Calculations on LiCaPuCl$_6$ (P$\bar{3}$1c) with HSE06 yield a calculated band gap of 3.64 eV.
Calculations on NiFe2Ti3(PO4)6 (P1) with HSE06 yield a calculated band gap of 2.41 eV.
Calculations on CuAlP$_2$S$_6$ (R3) with HSE06 yield a calculated band gap of 3.23 eV.
With HSE06, we obtain for Au$_2$InSb (Amm2) a calculated band gap of 0.00 eV.